{"compound": "Hf2S", "space_group": "P63/mmc", "system": "r2SCAN structure", "method": "r2SCAN + spin-orbit coupling + Boltzmann transport with a constant relaxation time", "remark": "the same calculation in r2SCAN missed its lab check on Hall coefficients for a constant mean free path", "ordinary RH (B ∥ a, B → 0, 295 K) [×10⁻¹⁰ m³/C]": -15.1, "ordinary weak-field Hall coefficient at 295 K with the field along the c axis (negative for electron-like carriers) [×10⁻¹⁰ m³/C]": 1.17, "low-field ordinary Hall constant at 295 K, averaged over field directions (positive if hole-like) [×10⁻¹⁰ m³/C]": -9.70}
{"compound": "non-crystalline In-Ga oxide of metal composition In:Ga = 1:2", "system": "O atom (bonded to 3 Ga at 1.85 to 1.93 Å), no defects, quench #2", "method": "r2SCAN with semicore states", "remark": "such values missed their lab check; a learned potential made the glass", "C_Q(¹⁷O) [MHz]": 4.76}